{"compound": "ZrPtS2Se2", "space_group": "P3m1", "method": "HSE06", "calculated bandgap energy [eV]": 0.78}
{"compound": "LaAl7N8", "space_group": "P4/mmm", "method": "vdW-DF-C09", "calculated bandgap energy [eV]": 0.00}
{"compound": "In2AlN3", "space_group": "P-3m1", "system": "at p = 8 GPa", "method": "HSE06@PBE", "calculated bandgap energy [eV]": 2.46}
{"compound": "ordered Sn0.5Si0.5O2", "space_group": "P2", "system": "biaxial ε∥ = -1%, (001) plane", "method": "LDA", "calculated bandgap energy [eV]": 2.54}
{"compound": "NaCuH2O2", "space_group": "C2", "method": "HSE03", "calculated bandgap energy [eV]": 3.37}
{"compound": "ordered CdS0.5Se0.5", "space_group": "P3m1", "method": "HSE06@PBE", "calculated bandgap energy [eV]": 1.58}
{"compound": "CoPt2Cu", "space_group": "R3m", "method": "rSCAN", "calculated bandgap energy [eV]": 0.00}
{"compound": "CoPdNi", "space_group": "P3m1", "method": "PW91", "calculated bandgap energy [eV]": 0.00}